First-principles data

Calculations on Mg₂Pd₃Sb [No. 164] with r²SCAN+SOC yield a mean density of states in a window of roughly ±0.2 eV centred on E_F of 0.351 states/eV per atom.

With DFT (LDA), we obtain for CuIn₂ [No. 225] a mean density of states in a window of roughly ±0.2 eV centred on E_F of 0.322 states/eV per atom and a mean Fermi speed of 12.95 10⁵ m/s.

With DFT (LDA), we obtain for W₂NiAl₃ [No. 166] a mean density of states in a window of roughly ±0.2 eV centred on E_F of 0.415 states/eV per atom.

With vdW-DF2, we obtain for Nb₈Au [No. 139] a mean density of states in a window of roughly ±0.2 eV centred on E_F of 0.987 states/eV per atom.